Formula; experiment; Functional; a-axis length [Å]; c-axis length [Å]; Crystal density [g/cm^3]; Mean nearest-neighbour (NN) spacing [Å]; Average distance d_avg from La to the 7 nearest atoms [Å]
hexagonal La₂O₃; a = 3.937, c = 6.13 Å (hexagonal), density = 6.51 g/cm³ (hexagonal, X-ray); HSE06; 3.919; 6.139; 6.626; 2.430; 2.527